We ran r2SCAN on a Ga atom (bonded to 4 O; 3.10 Å from the defect) at interstitial H (charge -1; as H on metal; nearest metals In at 1.9 Å, In at 2.3 Å, Ga at 3.0 Å, Ga at 3.1 Å and In at 3.2 Å) in amorphous indium gallium oxide with an atomic In:Ga ratio of 2:1 (remark: such values missed their lab check; a learned potential made the glass; usually not the lowest form at this charge) and found that its ⁷¹Ga quadrupole coupling C_Q (eQV_zz/h) is 21.8 MHz and its asymmetry η_Q of the quadrupole coupling tensor is 0.02.